First-principles data

polar orthorhombic (Pca21) HfO2 with Ba on 3.12% of the cation sites and compensating vacancies on 1.56% of the O sites ((001) film at -1% biaxial strain, one quasi-random Hf31BaO63 cell, uniform polarization reversal with oxygen crossing the cation planes, through Pbcm) was studied in r2SCAN+rVV10 (remark: not checked against measurements), where its ferroelectric switching barrier equals 152.9 meV per formula unit, its ΔE between final and initial polarization states, E_final − E_initial, with dopants kept on their original sites equals -0.1 meV per formula unit and its ferroelectric polarization P_s along c, half of the total reversal 2P_s equals 63.9 μC cm⁻².
Substitutional Cu on the Sc site at a superlattice intrinsic stacking fault on the (111) plane in Al₃Sc (Pm3̄m) (1/3[1̄1̄2] translation across the fault plane) was studied in RPBE on r2SCAN geometries (remark: not checked against measurements; a lower structure may be missing), where its E_seg at the site nearest the fault plane, negative for binding equals -0.380 eV.
The initial uptake of HfCl4 after the inhibitor aniline (100 Pa; a full layer wherever it stays) on Cu₂O(100) model of Cu native oxide with 5.6 bridging OH nm⁻² compared with amorphous SiO₂ with 4.1 OH nm⁻² (precursor partial pressure 10 Pa) was studied in transition-state theory on rev-vdW-DF2//r2SCAN+rVV10 (no better than guessing on published processes) (remark: this method missed its lab check on sticking probabilities; first steps on ideal surfaces, not a film's selectivity; one patch of a glass that a learned potential made; the limits are for a further step that takes 1 s or no time; the slab has a lower form; this approach missed its lab check on selectivity), where its lower limit of log10(uptake rate on oxidized Cu / uptake rate on SiO₂) at 150 °C equals -23.4, its lower limit of log10(uptake rate on oxidized Cu / uptake rate on SiO₂) at 250 °C equals -19.3, its lower limit of log10(uptake rate on oxidized Cu / uptake rate on SiO₂) at 350 °C equals -16.2, its upper limit of log10 of the uptake rate on oxidized Cu over that on SiO₂ at 150 °C equals -20.4, its upper limit of log10 of the uptake rate on oxidized Cu over that on SiO₂ at 250 °C equals -16.8 and its upper limit of log10 of the uptake rate on oxidized Cu over that on SiO₂ at 350 °C equals -14.1.
Within PBEsol, the band of the torsion of OH bonded to Hf (mixed with the bend of OH bonded to Hf; 2 modes per cell) at the reacting site after the step Mo(CO)6 → Mo(CO)5* + CO on hydroxylated monoclinic HfO2(-111), with 2.3 terminal OH and 2.3 bridging OH per nm² (1.3 nm² cell) (remark: such values missed their lab check in r2SCAN+rVV10; the product may have lower forms; less sure, as it couples to atoms that were held) is found to have a harmonic freq. (intensity-weighted avg.) of 558 cm-1.
The band of the skeletal bend at CH bonded to two C and Hf (mixed with the skeletal bend at Hf bonded to five C and three N; bend of CH bonded to two C and Hf; the higher in wavenumber of 2 such; 2 modes per cell) at the reacting site after the step N-H* + HfCp(NMe2)3 → N-Hf(C5H5)(NMe2)2* + HNMe2 on β-Si3N4(0001) with 6.0 NH2 and 6.0 NH per nm² (1.5 nm² cell) was studied in rev-vdW-DF2 (remark: such values missed their lab check in r2SCAN+rVV10; the product may have lower forms), where its harmonic freq. (intensity-weighted avg.) equals 834 cm-1.
The Al interstitial in C-type Dy₂O₃ was studied in r2SCAN, where its net atomic charge of Al from Bader analysis, defect charge state +3 equals 2.54 e.
A Zn atom (bonded to 4 O; 3.05 Å from the defect) at an O vacancy holding two H (charge 0; as two H on metals; the missing O was bonded to 4 Zn; nearest metals Zn at 1.9 Å, Zn at 2.0 Å, Zn at 2.1 Å, Zn at 2.1 Å and Zn at 3.7 Å) in amorphous In-Ga-Zn oxide (In:Ga:Zn = 1:1:4) was studied in r2SCAN (remark: such values missed their lab check; a learned potential made the glass; includes a lasting rearrangement of the glass), where its nuclear quadrupole coupling constant C_Q of ⁶⁷Zn equals 16.6 MHz and its η_Q equals 0.74.
the gas-phase dissociation As2 → As + As (parent molecule: diarsenic) was studied in r2SCAN-D4//ωB97X-D3(BJ) (remark: not checked against measurements), where its bond dissociation energy at 0 K equals 3.85 eV.
Within RPBE-D3//r2SCAN+rVV10, trimethylchlorosilane (TMCS) on a bare (100)-oriented MgO substrate (adsorbed without dissociation, 0.71/nm²) (remark: not checked against measurements; at best metastable, as a reacted form is lower in r2SCAN+rVV10) is found to have an E_ad (negative values indicate attraction to the surface) of -0.61 eV.
Within ωB97M-V//ωB97X-D3(BJ), gaseous SnH3Br (name: bromotrihydridotin) is found to have an energy change of the cation on relaxation from the neutral geometry of -0.36 eV.
Within a mean-field microkinetic model on rev-vdW-DF2 (worse than guessing on published processes), thermal ALD of Ni2Si on Ni-terminated δ-Ni2Si(100) (axes b < a < c) from NiCp2, then SiCl4, then H2 (doses: 10 Pa for 2 s then 100 Pa for 10 s then 100 Pa for 10 s, with 5 s purges) (remark: this model missed its lab check; the model has no sink for the precursor's carbon, so any that stays limits growth; rests on which adsorbates are assumed to crowd each other; the precursor may go on decomposing, so the real window may end far lower; the film may be impure; a dose's limit may be the assumed depth at some temperatures) is found to have an onset temperature of the ALD window in a scan from 50 to 400 °C of 175 °C.
Within transition-state theory on rev-vdW-DF2//r2SCAN+rVV10, the reaction [C2H3O2]* + HfCp(NMe2)3 → NMe2* + [C2H3O2]Hf(C5H5)(NMe2)2 (HfCp(NMe2)3 = (cyclopentadienyl)tris(dimethylamido)hafnium) at a full inhibitor layer of acetic acid (bound by AcOH + OH* → C2H3O2* + H2O; 3.4 per nm²), less one molecule per cell, on amorphous SiO2 with 4.1 OH per nm² (1.45 nm² cell, gas at 10 Pa) (remark: not checked against measurements; an unconfirmed saddle; one patch of a glass that a learned potential made; the slab has a lower form; with estimated vibrations) is found to have a log10 of the surface reaction rate constant relative to the adsorbed state, k in s⁻¹, T = 250 °C of -1.6.
The reaction C5H9O* → C4H9* + CO* at a full inhibitor layer of pivalic acid (bound by tBuCOOH → C5H9O* + O* + ½ H2; 2.6 per nm²) on Mo(110) (clean surface) (cell footprint 1.54 nm²) was studied in transition-state theory on r2SCAN+rVV10 (remark: this method missed its lab check on layers' densities and losses; faster ways of decomposing weren't searched; the product can fall back, so it assumes a further step that takes 1 s; the products may lie far above their lowest places), where its log10 of the net rate per site in s⁻¹ at 150 °C, ignoring competing reactions equals -19.6, its log10 of the net rate per site in s⁻¹ at 250 °C, ignoring competing reactions equals -15.9, its log10 of the net rate per site in s⁻¹ at 350 °C, ignoring competing reactions equals -13.3 and its log10 of the net rate per site in s⁻¹ at 450 °C, ignoring competing reactions equals -11.4.
Within r2SCAN+rVV10, a rearranged form of fluorinated β-Ga2O3(010), with terminal F and bridging F, after replacing 2.9 O per nm² by 2 F each (simulation cell with a 1.37 nm² cross-section parallel to the surface) (remark: a rebuilt layer, which a real surface needn't reach) is found to have a mean Bader charge per added fluorine atom bonded to 2 Ga of -0.75 e and a mean bonded F-Ga interatomic distance, added F attached to 2 Ga of 1.927 Å.
Within RPBE//rev-vdW-DF2, the reaction Ru(tmm)* + O* → Ru(CH2C(CH)CH2)* + OH* on Ru(0001) (tmm: trimethylenemethane) (remark: this method puts whole depositions too far uphill) is found to have a reaction energy E_rxn, non-interacting separate adsorbates of 0.27 eV.
A surface Si atom (bonded to 3 Si, and to Al of the adsorbate; 0.1 Å below the adsorbate-free surface's top heavy atom; one of 2 alike) beside reacted AlMe3 (split into C2H6Al (on Si) and CH3 (on Si)) on clean Si(100)-p(2×2) surface with asymmetric dimers (at a coverage of 0.85/nm²) was studied in r2SCAN on r2SCAN+rVV10 geometries (remark: other products may be lower), where its ground-state partial charge on Si from Bader analysis equals -0.30 e, its Bader charge of Si with the core hole (hole charge included) equals -1.42 e and its CLS_max − CLS_min for Si 2p3/2 over like atoms (initial state) equals 0.28 eV.
Within r2SCAN+rVV10, SiF₄ precursor or reactant on a fluorinated monoclinic ZrO₂(1̄11) surface with 18.0 fluorine atoms per nm² (adsorbed without dissociation, 0.75/nm²) (remark: the surface is metastable, as it has a lower form) is found to have a Bader charge on the adsorbate (net, positive for electron loss) of 0.01 e and a vacuum level shift upon adsorption of -0.21 eV.
Within HSE06, a vacancy of C in 4H-SiC (P63mc) (4H polytype, charge -1, spin 1/2, on the quasi-cubic site of C, about Cs symmetry, nucleus: C with 4 Si at 1.86 to 1.89 Å, 1.88 Å from the atom with the most spin, mean of 2 alike) is found to have a principal ¹³C hyperfine coupling constant of smallest magnitude of 4.08 MHz, an A(¹³C) principal value (second largest in magnitude) of 4.34 MHz, a principal ¹³C hyperfine coupling constant of largest magnitude of 9.46 MHz and a core contribution to A_iso(¹³C) of -1.20 MHz.
Within PBEsol ΔSCF on r2SCAN+rVV10 geometries, an N atom (bonded to 2 C and Sn, and to In of the surface) of intact adsorbed Sn(NMe2)4 on bare amorphous InGaZnO4 (coverage 0.86 per nm²) (remark: not checked against measurements; one small patch, and a learned potential made the glass) is found to have a N 1s CLS w.r.t. N coordinated to 2 C and 1 Sn in a free Sn(NMe2)4 molecule of 0.54 eV.
Within r2SCAN with semicore states, an In atom (bonded to 5 O at 2.04 to 2.25 Å) in amorphous oxide with a metal composition of In:Ga:Zn = 1:3:6 (quenched, defect-free, sample ID 4) (remark: such values missed their lab check, which had only other elements; a learned potential made the glass) is found to have a nuclear quadrupole interaction constant C_Q(¹¹⁵In) of 276 MHz.
Slip by 1/2[11̄0] on the (111) plane in BAs (F4̄3m) (shuffle-set slip, 2×10²⁰ conduction electrons per cubic centimeter) was studied in HSE06 on r2SCAN geometries (remark: not checked against measurements), where its unstable stacking-fault energy, also relaxed sideways equals 3050 mJ/m².
the gas-phase ligand exchange MoOCl4 + Si2H6 → MoH(O)Cl3 + SiH3SiH2Cl was studied in CCSD(T)//ωB97X-D3(BJ) (remark: not checked against measurements; part of the path wasn't followed, so the barrier may be higher; its basis overbinds saddles with such heavy atoms, so the barrier is probably too low), where its enthalpic barrier at 298 K from infinitely separated reactants along the singlet reaction path equals 67.6 kJ/mol.
Within r2SCAN + Boltzmann transport with a constant relaxation time, Y5Si3C (P63/mcm) (r2SCAN structure) (remark: this method missed its lab check on Hall coefficients for a constant mean free path; so anisotropic that a polycrystal's value can lie far from the mean) is found to have a weak-field ordinary Hall coefficient at 295 K with the magnetic field along the a axis of 9.98 ×10⁻¹⁰ m³/C, an initial slope dρ_H/dB of the ordinary Hall resistivity at 295 K for B ∥ c (negative if electron-like) of -35.3 ×10⁻¹⁰ m³/C and an ordinary R_H at 295 K (low-field limit, directional average, negative if electron-like) of -5.13 ×10⁻¹⁰ m³/C.
Within binary-encounter-Bethe (BEB) theory on Hartree-Fock orbitals with an ωB97M-V threshold, gaseous SbOBr (name: bromooxoantimony) (remark: not checked against measurements) is found to have a total ionization cross section at an incident electron energy of 100 eV of 8.83 Å², a total ionization cross section at an incident electron energy of 200 eV of 6.83 Å², a total ionization cross section at an incident electron energy of 500 eV of 3.93 Å² and a total ionization cross section at an incident electron energy of 1000 eV of 2.36 Å².
The reaction MoCl5 → MoCl4* + Cl* at a full inhibitor layer of thiophene (bound by thiophene → C4H4S*; 2.7 per nm²), less one molecule per cell, on W(110) (clean surface) (cell footprint 1.48 nm²) was studied in optB88-vdW//r2SCAN+rVV10 (remark: not checked against measurements), where its apparent activation energy relative to the separated reactants equals -3.96 eV, its ΔE‡ (from the adsorbed state) equals 0.07 eV, its shift of the transition-state energy by the inhibitor, inhibited less uninhibited surface, each at its best site equals 2.04 eV and its ΔE_r for forming the adsorbed products from the non-interacting reactants equals -5.11 eV.
Within LDA, (Sr, Hf)-codoped w-GaN with Sr on 12.5% and Hf on 12.5% of cation sites (σ = 0, single SQS configuration, Ga₃₆Sr₆Hf₆N₄₈) (remark: not checked against measurements) is found to have a cell length a of 3.300 Å and a lattice constant c of 5.266 Å.
Within LAK ΔSCF on r2SCAN geometries, an O atom (of a hydroxyl; neighbours Zn at 1.94 Å (which has 4 O), In at 2.06 Å (5 O); H at 0.979 Å; 0.98 Å from the defect) at interstitial H (charge +1; as a hydroxyl; nearest metals Zn at 2.5 Å, Zn at 2.5 Å, Zn at 2.5 Å, In at 2.6 Å and In at 2.7 Å) in amorphous oxide with a metal composition of In:Ga:Zn = 2:1:2 (remark: a learned potential made the glass; the structure isn't a minimum in HSE06; without the cell's charged background, about 0.2 eV higher per unit of positive charge) is found to have a XPS chemical shift ΔE_b of the O 1s level relative to its mean in the defect-free film of 0.90 eV.
Within ωB97M-V//r2SCAN+rVV10, Hf(OEt)4 adsorbed on Si0.5Ge0.5(100)-(2×1), with one H on each dimer atom (coverage 0.41 per nm², reacted: its Hf on 1 Ge, 1 of its O on 1 Si, inserted into a surface bond, and in the surface 1 Ge-Si bond opened) (remark: not checked against measurements; one random arrangement of the alloy; counts from the monomer, though the vapour can be largely dimers; other products may be lower) is found to have an energy change on reactive adsorption of the gas-phase molecule (negative if exothermic) of -1.02 eV.
Within DLPNO-CCSD(T)/CBS//B3LYP-D4 plus ωB97M-V/SMD solvation, the aqueous reaction H2O + [GeF6]²⁻ → HF + [GeF5(OH)]²⁻ (in pure water, 1 M undissociated molecules, continuum solvation only) (remark: checked against only a few measurements; the continuum hydrates HF too weakly; continuum solvation is poor at so high a charge) is found to have a Gibbs free energy change for the reaction at 25 °C of 52.8 kJ/mol.
polar orthorhombic (Pca21) ZrO2 with Se on 6.25% of the anion sites (unstrained Zr₃₂O₆₀Se₄ supercell) was studied in LDA (remark: not checked against measurements), where its calculated bandgap energy (counting any defect levels) equals 2.00 eV.
Within r2SCAN, interstitial C at the coincidence interface of tetragonal MoSi₂(110) with N-terminated TiN(111) (interfacial solute density of one atom per 0.71 nm², 4:9 surface cells in coincidence at 0.1°, TiN side strained by 0.9% and 0.6%) (remark: not checked against measurements; an idealized interface, with no sites tried inside the TiN; the fracture surfaces are metastable) is found to have a free-surface segregation energy from an interstitial site in bulk MoSi₂ (negative if bound), solute on the TiN fracture surface of -3.52 eV.
the abstraction NbBr₅(g) + CH₃(g) → NbBr₄(g) + CH₃Br(g) was studied in CCSD(T)//ωB97X-D3(BJ) (remark: the same calculation in ωB97M-V missed its lab check on transition metals' reaction enthalpies), where its molar reaction enthalpy Δ_rH at T = 298 K equals -83.0 kJ/mol.